Computed values

Calculations on the aqueous-phase ligand substitution [Ca(H2O)9]²⁺ + SO4²⁻ → [Ca(SO4)(H2O)7] + 2 H2O (ligand, in any protonation state: sulfate) with r2SCAN-D4/SMD//B3LYP-D4 with no outer waters (remark: the same calculation in ωB97M-V/SMD missed its lab check; the method's mean absolute error on like measurements is 10.1 log units) yield a log10 of the binding constant at 25 °C of 10.7. With r2SCAN+rVV10//rev-vdW-DF2, we obtain for the reaction MoH2Cp2* → MoH2(cyclo[CCHCHCHCH])(Cp)* + H* on Si-terminated tetragonal MoSi2(112) precovered with 3.6 N(CH3)2 per nm² (supercell area of 1.65 nm²) (remark: the same calculation in rev-vdW-DF2 missed its lab check on clean surfaces' barriers; it binds differently on the clean surface) an energy of the transition state less that on the clean surface, both relative to the gas of 0.81 eV. Calculations on the short-circuited Ru(0001)/Pca2_1-Hf0.5Zr0.5O2(111)/Ru(0001) heterostructure (6 cation planes thick, ordered alloy, hcp Ru strained to fit the film, abrupt single-domain model, polarization counted from cubic fluorite, with Ta in place of the metal of the electrode's first plane at its top interface) with TASK on r2SCAN+rVV10 geometries (remark: not checked against measurements; an electrode reconstructed) yield a difference between the polarities in the two interfaces' mean electron barrier (polarized up minus down) of -0.19 eV. With r2SCAN+rVV10, we obtain for the reaction Te-O + H2O → Te-OH + H-O of one molecule with one Te-O bond in amorphous phase of TeO2 (molecule alongside, prior to cleavage of one 2.11 Å bond chosen for its low-lying saddle point, between the attacked Te (bonded to 4 O) and the leaving O (bonded to 2 Te, angle at O 125°)) (remark: a learned potential made the glass) a Bader charge of the attacked Te of 2.36 e, a Bader charge of the leaving O of -1.20 e, a Bader charge of the molecule's O of -1.31 e and a Bader charge of the transferred H of 0.67 e.